- CuGePSe (R3m): PBEsol lowest zone-center optical phonon frequency (negative if imaginary) 59.80 cm^-1
- Zr2CrAu (Fm-3m): HSE12s (remark: doubtful: a missing or small moment may come from starting with too little spin, or none) lowest zone-center optical phonon frequency (negative if imaginary) 138.3 cm^-1